Calculated properties

Al2 Pd1 Se4 (space group P-42m) / DFT-PBEsol / theoretical E_gap: 0.00 eV